Simulation summary

Formula  Space group  Case  expt.  Method  Remark  Result
WNiB  C2/m  (001) surface, no spin  -  DFT (r2SCAN)  -  surface energy σ 3.34 J/m²
tetragonal LiFe₂Al  No. 139  -  -  DFT (r2SCAN)  -  cell volume per atom 12.4 Å3/atom
tetragonal PbCu₂O₄  No. 128  -  -  r2SCAN+U  -  G-modulus 24 GPa; elastic modulus 65 GPa
monoclinic BeZnP₄  No. 14  -  -  hybrid DFT (HSE06)  -  calculated direct band gap 2.03 eV
orthorhombic Rb₄Sr₂Ta₃NbO₁₄  No. 38  -  -  hybrid DFT (HSE06)  -  calculated band gap 3.25 eV
orthorhombic CaDyScO₄  No. 62  -  -  DFT (r2SCAN)  -  cell volume per atom 12.7 Å3/atom
rhombohedral NaGeP  No. 160  -  -  HSE06+D3  -  net spin moment 0.00 μB per atom
cubic Ca₃ZnO  No. 221  (210) surface  -  DFT (r2SCAN)  -  surface energy σ 0.84 J/m²
CaGeO₃ wollastonite  No. 2  -  bulk modulus = 82 GPa (wollastonite)  DFT (r2SCAN)  -  bulk modulus 88 GPa
hexagonal ScFe₄Zn  No. 186  -  -  DFT (r2SCAN)  -  maximum local magnetic moment 2.60 Bohr magnetons; μ0M 1.28 T; absolute spin polarisation at the Fermi level 51 %; energy gain of the FM state over the most stable alternative spin configuration 8 meV per magnetic atom
orthorhombic Mg₃AlSb₂P  No. 20  -  -  r2SCAN+rVV10  -  net spin moment 0.00 μB per atom
monoclinic TbCuSeS  No. 14  -  -  hybrid DFT (HSE06)  -  E_form -1.53 eV/atom
RhAuSn2  P-3m1  -  -  DFT (r2SCAN)  -  bulk modulus 119 GPa
AgSeO3  C2/m  (001) surface  -  r2SCAN+rVV10  -  surface energy σ 0.18 J/m²
monoclinic Li₅Ag₃Sn₄O₁₂  No. 12  -  -  r2SCAN+rVV10  -  bulk modulus 100 GPa
cubic In₄SnSe₃S  No. 205  -  -  r2SCAN+rVV10  -  net spin moment 0.00 μB per atom
triclinic Sr₈Ca₈Y₇Ru₈O₄₅(BO₃)  No. 1  -  -  DFT (r2SCAN)  -  maximum local magnetic moment 1.59 Bohr magnetons; energy gain of the FM state over the most stable alternative spin configuration -26 meV per magnetic atom
NdTmO2Te  I4mm  (001) surface  -  DFT (r2SCAN)  may be polar  surface energy σ 0.79 J/m²
rhombohedral Ti₂AgC  No. 166  (0001) surface  -  DFT (r2SCAN)  -  r2SCAN molecular adsorption energy of H₂O -0.28 eV
monoclinic In₂GeS₄  No. 12  -  -  r2SCANh  -  net spin moment 0.00 μB per atom
tetragonal BiOI  No. 129  -  -  r2SCAN+D4  -  bulk modulus 33 GPa
tetragonal Ca₂PbF₆  No. 139  -  -  hybrid DFT (HSE06)  -  calculated direct band gap 6.02 eV
trigonal Bi₂Te₃  No. 165  (0001) surface  Bi2Te3 (R-3m): ionisation energy = 5.3 eV (photoemission threshold)  r2SCAN+D4  -  ionization potential (IP) 5.46 eV
PN2H  P212121  -  -  hybrid DFT (HSE06)  -  calculated band gap 6.27 eV